DFT results

With PBEsol+SOC, we obtain for V6AlGa (Pm-3, cubic) a density of states within about 0.2 eV of the Fermi energy of 1.873 states/eV per atom. Calculations on BeZn2CdS4 (P-42m) (on the lattice of BeZn2CdSe4) with r2SCAN yield a static k value of 11.4. With rev-vdW-DF2, we obtain for SrPdTe (P-6m2, hexagonal) (remark: without LO-TO splitting) a highest optical phonon frequency at Γ of 162 cm-1. With PBEsol+D3(BJ), we obtain for BaAuSn (P63/mmc, hexagonal) a density of states within about 0.2 eV of the Fermi energy of 1.031 states/eV per atom. With WC, we obtain for NbRuCo2 (P4/mmm, tetragonal) (+1.5% shear strain between [001] and [110]) a density of states within about 0.2 eV of the Fermi energy of 1.044 states/eV per atom and a mean magnitude of the group velocity on the Fermi surface of 3.289 10⁵ m/s. Calculations on Th2N2ClF (R3m, rhombohedral) with DD-RSH-CAM yield a theoretical VBM–CBM gap of 3.78 eV. With HSE06, we obtain for Hf2ZrRh (P4/mmm, tetragonal) (remark: without LO-TO splitting) a highest optical phonon frequency at Γ of 184 cm-1. Calculations on Ca2MgO3 (P-3m1, trigonal) with PBEsol yield an E_form of -2.91 eV per atom.